First-principles data

[revPBE+D3(BJ)] AlB5N6 in R32, rhombohedral, +2% biaxial strain in (0001), no Poisson relaxation: directionally averaged hole effective mass (harmonic mean) = 1.019 m_e
[PBE+D3] In2GaAl3N6 in Cm, monoclinic, +1.5% shear deformation between [100] and [010] (remark: doubtful): directionally averaged hole effective mass (harmonic mean) = 1.127 m_e
[PBEsol] BaAl2ZrO6 in P2_1/m, monoclinic, at a pressure of 1.5 GPa: directionally averaged hole effective mass (harmonic mean) = 1.409 m_e
[MACE-MPA-0 (machine-learned potential)] HfSiS in P4/nmm, tetragonal, +1% (001) biaxial strain: min. optical phonon freq. at Γ (imag. as negative) = 92.98 cm⁻¹